tetragonal LiI2 in No. 136 by r²SCAN+rVV10 => cell volume per atom 32.7 Å³ per atom
orthorhombic CaW2O6 in No. 31 by r2SCAN => cell volume per atom 12.6 Å³ per atom
orthorhombic Li2IrN in No. 71 by PBEsol with the coupling to phonons => γ 3.07 mJ/(mol K²)
orthorhombic ZnSbAs in No. 33 by r²SCAN+D4 => magnetic moment 0.00 μB per atom